First-principles data

| compound | symmetry | case | functional | remark | ionization energy [eV] |
|---|---|---|---|---|---|
| Lu$_{2}$Si$_{2}$O$_{7}$(110) surface | C2/m | - | DFT (r2SCAN) | - | 6.8 |
| La2Si3O9 | P63/m | (10-10) surface | DFT (r2SCAN) | - | 6.2 |
| layered perovskite Nb$_{2}$Sr$_{2}$O$_{7}$(010) surface | Cmc2$_{1}$ | - | DFT (r2SCAN) | - | 6.9 |
| AlAgTe$_{2}$(110) surface | I$\bar{4}$2d | - | r2SCAN+rVV10 | - | 5.6 |
| BeGeN2 | I-42d | (110) surface | DFT (r2SCAN) | - | 6.2 |
| Zn$_{3}$HgSe$_{4}$(010) surface | Pmn2$_{1}$ | - | DFT (r2SCAN) | - | 5.8 |
| AlGa$_{2}$As$_{3}$(116) surface | I$\bar{4}$m2 | - | DFT (r2SCAN) | - | 5.3 |
| AgCoO2 | P63/mmc | (10-10) surface, no spin | r2SCAN+U | - | 5.1 |
| ZnHPO$_{4}$·H$_{2}$O(001) surface | P$\bar{1}$ | - | r2SCAN+rVV10 | - | 8.1 |
| RbLuCdTe3 | Cmcm | (010) surface | r2SCAN+rVV10 | - | 3.2 |
| TiCaGeO$_{5}$(100) surface | C2/c | - | DFT (r2SCAN) | - | 6.9 |
| HgCs2AsBr6(111) | Fm-3m | - | r2SCAN+rVV10 | - | 5.9 |
| Cd$_{5}$TeS$_{4}$(120) surface | I$\bar{4}$ | - | DFT (r2SCAN) | - | 6.0 |
| Zn$_{7}$CaO$_{8}$(11$\bar{2}$0) surface | P3m1 | - | DFT (r2SCAN) | - | 5.5 |
| HoBiAs$_{2}$O$_{8}$(100) surface | I$\bar{4}$m2 | - | DFT (r2SCAN) | 4f levels left out | 7.4 |
| Ti$_{5}$Sr$_{4}$Si$_{4}$O$_{22}$(311) surface | C2/m | - | DFT (r2SCAN) | - | 6.5 |